According to PBEsol ΔSCF on r2SCAN+rVV10 geometries, a surface Y atom (bonded to 5 O, and to O of the adsorbate; 1.0 Å below the adsorbate-free surface's top heavy atom; one of 3 alike) beside reacted HCOOH (split into CHO2 (on Y) and H (on O)) on Y2O3(111) (bixbyite, clean surface) (surface coverage 0.52 nm⁻²) (remark: its lab check passed, but had no case like this; its calibration, in a metal, may not carry over; other products may be lower; less sure for a transition metal in a compound) has an Y 3d5/2 BE (vs. E_vac of the adsorbate-free surface, one-point calibration to experiment) of 160.97 eV.

At the PBEsol ΔSCF on r2SCAN+rVV10 geometries level, a Y atom (in C10H10O3Y; bonded to 8 C, and to 2 O of the surface) of the adsorbed product of the step O-Y(C5H5)2* + O3 → O-Y(C5H5)(C5H5O3)* (earlier: YCp3 binds at O-H and loses Cp as CpH) on α-cristobalite SiO2(101) slab with single (Q3) silanols at a coverage of 4.9 nm⁻² (surface coverage 0.61 nm⁻²) (remark: its lab check passed, but had no case like this; its calibration, in a metal, may not carry over; the product may have lower forms; less sure for a transition metal in a compound) shows an Y 3d5/2 BE (vs. E_vac of the adsorbate-free surface, one-point calibration to experiment) of 162.33 eV.